{"formula": "AlHf2B6", "case": "(10-10)-oriented slab, ~9 Å thick ({11-20} of the parent hexagonal lattice)", "xc": "WC+SOC", "density of states within about 0.2 eV of the Fermi energy [states/eV per atom]": 0.368}
{"formula": "Sn2Ni3CuAu", "sg": "Cm, no. 8", "xc": "N12", "density of states within about 0.2 eV of the Fermi energy [states/eV per atom]": 0.585}
{"formula": "Ru3Zr2Hf", "sg": "P-3m1, no. 164", "case": "(10-10) slab, t_film = 3.9 Å", "xc": "r2SCAN meta-GGA", "density of states within about 0.2 eV of the Fermi energy [states/eV per atom]": 0.924}
{"formula": "NiAs-type TiSe", "sg": "P63/mmc", "xc": "r2SCAN meta-GGA", "density of states within about 0.2 eV of the Fermi energy [states/eV per atom]": 0.648, "Fermi-surface average of v_F [10⁵ m/s]": 2.482}
{"formula": "AlAg7", "sg": "I4/mmm, no. 139", "case": "(100) slab, t_film = 10.1 Å", "xc": "HSE06 hybrid DFT", "remark": "doubtful", "density of states within about 0.2 eV of the Fermi energy [states/eV per atom]": 0.304}
{"formula": "In2Mg6N", "sg": "Fm-3m, no. 225", "case": "(111) slab, t_film = 5.1 Å", "xc": "HSE06 hybrid DFT", "remark": "doubtful", "density of states within about 0.2 eV of the Fermi energy [states/eV per atom]": 0.415}
{"formula": "Al4AgCo2Ir", "sg": "R-3m, no. 166", "xc": "r2SCAN meta-GGA", "density of states within about 0.2 eV of the Fermi energy [states/eV per atom]": 0.658}
{"formula": "AlZnRhIr", "sg": "F-43m, no. 216", "case": "(110) slab, t_film = 6.3 Å", "xc": "OFR2", "remark": "doubtful", "density of states within about 0.2 eV of the Fermi energy [states/eV per atom]": 0.568}